With BEEF-vdW, we obtain for LaScPt₂ (space group #38) (on the lattice of LaYPt2) a density of states within about 0.2 eV of the Fermi level of 0.809 states/eV per atom and a mean Fermi velocity of 3.633 10⁵ m/s.
Calculations on Cd2HgSe3 (space group P-4m2) with hybrid DFT (HSE06) yield a theoretical smallest direct gap of 0.891 eV.
With DFT (r2SCAN), we obtain for LuTa₂Ge₂ (space group #139) a theoretical band gap of 0.0 eV.
With DFT (r2SCAN), we obtain for RbCsMgBr3Cl (space group Imm2) a volume of 34 Å³/atom.
Calculations on ordered InP₀.₇₅As₀.₂₅ (space group #215) with TASK yield a theoretical smallest direct gap of 1.446 eV.
With optB88-vdW, we obtain for Zn7S4TeSe2 (space group Cm) (remark: doubtful: it includes the strain energy of another functional's geometry) a formation energy of -0.8 eV/atom.
With DFT (r2SCAN), we obtain for ordered In₀.₅Ga₀.₂₅Al₀.₂₅P (space group #115) (remark: without LO-TO splitting) a highest zone-center phonon frequency of 431 cm-1.
With DFT (r2SCAN), we obtain for B2 ruthenium aluminide (+1.5% biaxial strain in the (110) plane, other dimensions held) a mean distance to the nearest neighbour of 2.595 Å, a shortest distance from Ru to its first shell of neighbours of 2.595 Å and a longest distance from Ru to its first shell of neighbours of 2.621 Å.
Calculations on ordered LiMg₀.₅Zn₀.₅H₃ (space group #146) with DFT (r2SCAN) (remark: without LO-TO splitting) yield a highest zone-center phonon frequency of 1471 cm-1.
Calculations on ordered Cs₀.₅Rb₀.₅PbBr₃ (space group #31) with optB86b-vdW yield a mean electron effective mass of 0.65 m_e.
Calculations on ScAgCuSi (space group F-43m) with DFT (PBEsol) yield a theoretical band gap of 0.0 eV.
With DFT (r2SCAN), we obtain for Ta₃WCo₂ (space group #42) (+0.75% biaxial strain in the (001) plane) a lattice constant a of 4.940 Å, a lattice constant b of 8.667 Å, a lattice constant c of 8.435 Å, a density of 15.54 g/cm³, a mean distance to the nearest neighbour of 2.546 Å and a shortest distance from W to its first shell of neighbours of 2.599 Å.
Calculations on NaAl₂S₃I (space group #8) (-0.75% biaxial strain in the (001) plane) with MACE-MPA-0 (machine-learned potential) yield an energy relative to the unstrained cell of 0.599 meV/atom and a mean in-plane stress, positive in tension of -0.484 GPa.
Calculations on InAl₂AsPSb (space group #5) with DFT (PBEsol) yield a shear modulus (Hill average) of 31.69 GPa, a Young's modulus (Hill average) of 81.57 GPa, a highest zone-centre vibration of the computed cell of 386.3 cm⁻¹, an energy of mixing from InAl2P2Sb and InAl2As2Sb in the Imm2 structure of 0.194 meV/atom, a Poisson's ratio (Hill average) of 0.287 and a Vickers hardness (empirical estimate) of 4.785 GPa.
Calculations on AlBrI2 (space group P-1) with r2SCAN+D3(BJ) yield a formation energy of -1.2 eV/atom.
With optB88-vdW, we obtain for BaZnGa₂Si (space group #119) a density of states within about 0.2 eV of the Fermi level of 0.304 states/eV per atom.